Simulation summary

According to r2SCAN-D4/SMD//B3LYP-D4, the cleavage of the Ti-N bond by aqueous F⁻ in the Ti(OH)₃-NHTi(OH)₃ cluster model of an oxidized Ti nitride surface (3 further explicit waters, etchant at 1 mol/L, a path on which the metal first binds the new group) (remark: this method missed its lab check; the metal has fewer neighbors than in many solids, so may react far more easily than its film; the metal may hold too few waters; ωB97M-V's barriers on metals are below measured ones; forms with a further bridge, which can be much lower, were left out) has a Gibbs free energy of activation ΔG‡ at 25 °C for the greatest climb from the reactants or any previously reached minimum of 20.7 kJ mol⁻¹ and a log10(k_Eyring/s⁻¹) per bond at 25 °C with 1 mol/L etchant of 9.2.
According to LC-ωPBE-D3(BJ)/SMD//B3LYP-D4, the aqueous oxidation of the Ge-H bond of GeH(SiH3)2-H (a cluster model of SiGe) by H2O2 with NH3 (3 further explicit waters, etchant at 1 mol/L, its parts already together, one-step oxidation) (remark: this method missed its lab check; B3LYP-D4 and ωB97M-V disagree, so the saddle may be misplaced; ωB97M-V's barriers for Ge and SiGe are far above those from measured etch rates) has a Gibbs free energy of activation ΔG‡ at 25 °C for the greatest climb from the reactants or any previously reached minimum of 173.5 kJ mol⁻¹ and a log10 of the pseudo-first-order Eyring rate constant per bond in s⁻¹ at 25 °C and 1 mol/L preassociated etchant of -17.6.